Simulation summary

Crystal & System & Theory & Remark & Activation energy from the adsorbed state [eV] \\
\hline
Si(100)-(2×1):Cl with one Cl on each dimer atom & etch step (*Si)GeCl3 + Cl(g) → *Si• + GeCl4(g) (Cl• breaking the last Ge-Si back bond, from the Ge side; once the site has reacted with 2 Cl2; Ge in place of the reacting Si atom), 1.18 nm² cell & rev-vdW-DF2//r2SCAN+rVV10 & r2SCAN+rVV10 missed its lab check on barriers; a lower path may exist; includes the strain of a crowded layer; semilocal DFT tends to lower or remove radicals' barriers & 0.29 \\